When unstrained SiO2 (amorphous, fused silica) is measured, the band gap is 9.0 eV (298 K). orthorhombic tridymite (silica) in #20 (+1.2% biaxial strain in the (001) plane) was studied in HSE06@PBE, where its calculated bandgap equals 7.30 eV. When BaTiO3 (P4mm) is measured, the band gap is 3.3 eV (n-type). Within PBE, rhombohedral BaTiO3 in R3m (-1.5% biaxial strain in the (0001) plane) is found to have a calculated bandgap of 2.47 eV. Cu4InBi in #187 (at 4 GPa) was studied in TPSS, where its calculated bandgap equals 0.00 eV. Ba2Bi2O5 in #14 was studied in PBE, where its calculated bandgap equals 2.13 eV. Within PBE, zincblende magnesium sulfide is found to have a calculated bandgap of 3.33 eV. Experiment gives unstrained ZnO (zinc blende, F-43m) a band gap of 3.27 eV. zincblende zinc oxide (-4.5% biaxial strain in the (110) plane, other dimensions held) was studied in LDA, where its calculated bandgap equals 1.07 eV. Mg2Cd2Se3Te in #156 was studied in LDA, where its calculated bandgap equals 0.67 eV. Within PBE, Hf2WSiC4 in #156 (at 2 GPa) is found to have a calculated bandgap of 0.00 eV. AgCu2Au in P3m1 (on the lattice of AgCu2In) was studied in vdW-DF-cx, where its calculated bandgap equals 0.00 eV. Within PBEsol+D3, B2Al3As4Sb in #8 is found to have a calculated bandgap of 0.00 eV. Within PBE+D3(BJ), Cu3Al5 in #25 (-0.75% uniaxial strain along [001]) is found to have a calculated bandgap of 0.00 eV. Within PBE, FeCo2Te4 in #12 (at 2.5 GPa) is found to have a calculated bandgap of 0.00 eV.